Calculated properties

α-aluminum oxide, complex of a substitutional Y impurity at the Al site and a substitutional C impurity at the Al site, charge state -1 | r2SCAN | Bader atomic charge at a single Al site (distance to defect centre: 3.6 Å): 2.50 e | Bader atomic charge at a single O site (distance to defect centre: 3.8 Å): -1.67 e | Bader atomic charge at a single O site (distance to defect centre: 3.9 Å): -1.62 e | Bader atomic charge at a single O site (distance to defect centre: 4.3 Å): -1.67 e
ruthenium monosilicide (Pm-3m), substitutional Al impurity at the Si site | r2SCAN | partial charge on aluminum from Bader analysis: 2.24 e | Al magnetic moment: 0 μ_B | relaxation volume ΔV_rel: 0.5 Å3 | d_min(Al-Ru): 2.56 Å | d_min(Al-Si): 2.89 Å
dimerized Si(100) (2×1) with a monolayer of F, one on each dimer atom, Al atom (bonded to 3 Cl, and to F of the surface) of intact adsorbed AlCl3, at a coverage of 0.85/nm² | r2SCAN on r2SCAN+rVV10 geometries (remark: at best metastable, as a reacted form is lower) | ground-state Bader charge of Al: 2.41 e | Bader atomic charge q(Al) in the core-hole final state, hole charge counted: 2.63 e | number of electrons gained by the adsorbate on core-hole formation from Bader analysis, which overestimates the charge transfer: 0.17
bare Al(111), surface Al atom (bonded to 9 Al, and to Sn of the adsorbate; 0.1 Å above the adsorbate-free surface's top heavy atom) beside intact adsorbed Sn(NMe2)4, coverage 0.91 per nm² | r2SCAN on r2SCAN+rVV10 geometries (remark: partly dissociated, with a bond stretched by over 18%; at best metastable, as a reacted form is lower) | ground-state Bader charge of Al: 0.05 e | Bader atomic charge q(Al) in the core-hole final state, hole charge counted: -1.28 e
4H-silicon carbide, complex of antisite Si on the C sublattice and a substitutional Al impurity at the Si site, 4H polytype, charge +1, on the Si site with 4 C at 1.88 to 1.89 Å and the C site with 4 Si at 1.89 Å, atom: Al with 4 C at 1.92 to 2.25 Å and 4 Si at 2.47 to 2.57 Å, part of the defect | r2SCAN | ground-state Bader charge of Al: 2.27 e
wurtzite AlN (P63mc), O on N's site next to Sc on Al's site, charge -1, atom: Al with 1 O at 1.77 Å and 3 N at 1.87 to 1.91 Å, 1.8 Å from the defect | r2SCAN | ground-state Bader charge of Al: 2.40 e | defect-induced change in the Bader charge on aluminum: 0.00 e
β-gallium(III) oxide, complex of a substitutional Zr impurity at the Ga site and a substitutional Al impurity at the Ga site, charge +1, on the Ga site with 6 O at 1.94 to 2.07 Å, atom: Al with 6 O at 1.86 to 2.03 Å, part of the defect | r2SCAN | ground-state Bader charge of Al: 2.53 e
ordered Hf0.5Zr0.5O2 (Pc), complex of a substitutional Ta impurity at the Hf site and a substitutional Al impurity at the Zr site, polar orthorhombic phase, Hf and Zr in alternate (001) planes, charge -2, atom: Al with 6 O at 1.90 to 2.03 Å, part of the defect | r2SCAN | ground-state Bader charge of Al: 2.52 e
pristine Cu(100), Al atom (in C2H6Al; bonded to 2 C, and to 4 Cu of the surface) of the adsorbed product of the step AlMe3 → AlMe2* + Me*, at a coverage of 0.99/nm² | r2SCAN on r2SCAN+rVV10 geometries (remark: the product may have lower forms) | ground-state Bader charge of Al: 1.97 e | Bader atomic charge q(Al) in the core-hole final state, hole charge counted: 1.14 e | number of electrons gained by the adsorbate on core-hole formation from Bader analysis, which overestimates the charge transfer: 1.55
Al interstitial in a-GeSe, charge +1 e, most stable site in each amorphous cell, cell-averaged | r2SCAN (remark: a learned potential made the glass) | atoms-in-molecules (AIM) charge on Al: 2.19 e | net spin magnetization: 0.0 μ_B
β-Si3N4(10-10) (4.5 NH2/nm², 4.5 NH/nm²), Al atom (bonded to 2 C and Cl, and to N of the surface) of intact adsorbed AlMe2Cl, at a coverage of 0.76/nm² | r2SCAN on r2SCAN+rVV10 geometries | ground-state Bader charge of Al: 2.33 e | Bader atomic charge q(Al) in the core-hole final state, hole charge counted: 2.44 e | number of electrons gained by the adsorbate on core-hole formation from Bader analysis, which overestimates the charge transfer: 0.20
zinc blende aluminum arsenide, complex of interstitial H and a substitutional O impurity at the As site, charge +2, atom: Al with 1 O at 1.93 Å and 3 As at 2.42 to 2.52 Å, 1.9 Å from the defect | r2SCAN | ground-state Bader charge of Al: 2.10 e | defect-induced change in the Bader charge on aluminum: 0.11 e
rhombohedral LAO, complex of interstitial H and a substitutional N impurity at the O site, charge state 0 | r2SCAN | average Bader charge of 2 Al atoms 2.0 Å from the defect center: 2.51 e | average Bader charge of 2 O atoms 2.4 Å from the defect center: -1.55 e | average Bader charge of 2 La atoms 2.6 Å from the defect center: 2.13 e | average Bader charge of 2 O atoms 2.7 Å from the defect center: -1.56 e | average Bader charge of 2 O atoms 2.8 Å from the defect center: -1.56 e | average Bader charge of 2 La atoms 2.9 Å from the defect center: 2.14 e
Al interstitial in a-GeS2, charge +1 e, most stable site in each amorphous cell, cell-averaged | r2SCAN (remark: a learned potential made the glass; the guest binds to a flaw of the glass in some cells) | atoms-in-molecules (AIM) charge on Al: 2.34 e | net spin magnetization: 0.0 μ_B